r²SCAN gives tetragonal La2FeRuAs2O2 [P-4m2] a nearest neighbours (La–O) of 2.38 Å, a nearest neighbours (Fe–As) of 2.43 Å and a nearest neighbours (Ru–As) of 2.43 Å.

r²SCAN predicts that monoclinic CoTeSe2 [C2/m] has a nearest neighbours (Co–Se) of 2.38 Å and a nearest neighbours (Te–Se) of 2.78 Å.

r²SCAN predicts that monoclinic CeEr3S6 [P2_1/m] has a nearest neighbours (Er–S) of 2.63 Å and a nearest neighbours (Ce–S) of 2.91 Å.

r²SCAN gives orthorhombic Y2(CN2)NI [Cmmm] a nearest neighbours (C–N) of 1.23 Å, a nearest neighbours (Y–N) of 2.21 Å and a nearest neighbours (Y–I) of 3.20 Å.

r²SCAN gives Sc4Nb2Sn3N3 [C2/c] a nearest neighbours (Sc–N) of 2.19 Å, a nearest neighbours (Nb–N) of 2.21 Å and a nearest neighbours (Sc–Sn) of 3.02 Å.

r²SCAN gives BiInO3 [Pcca] a nearest neighbours (In–O) of 2.06 Å and a nearest neighbours (Bi–O) of 2.21 Å.

r²SCAN+U+rVV10 gives monoclinic Fe(AsF3)2(AsF6)2 [P2_1/c] a nearest neighbours (As–F) of 1.71 Å and a nearest neighbours (Fe–F) of 2.04 Å.

r²SCAN+rVV10 predicts that rhombohedral Na3Bi3US8 [R-3m] has a nearest neighbours (U–S) of 2.72 Å, a nearest neighbours (Bi–S) of 2.82 Å and a nearest neighbours (Na–S) of 2.89 Å.

r²SCAN gives tetragonal CaIrPdSi2 [I-4m2] a nearest neighbours (Ir–Si) of 2.42 Å, a nearest neighbours (Pd–Si) of 2.42 Å and a nearest neighbours (Ca–Si) of 3.15 Å.

r²SCAN gives Rb3TaF7 [Cm] a nearest neighbours (Ta–F) of 2.03 Å and a nearest neighbours (Rb–F) of 2.70 Å.

r²SCAN predicts that tetragonal CaLa2Sn [P4/mmm] has a nearest neighbours (Ca–Sn) of 3.55 Å and a nearest neighbours (La–La) of 3.55 Å.

r²SCAN+U+rVV10 predicts that trigonal K3AgCo2Cl8 [P-3m1] has a nearest neighbours (Co–Cl) of 2.21 Å, a nearest neighbours (Ag–Cl) of 2.67 Å and a nearest neighbours (K–Cl) of 2.95 Å.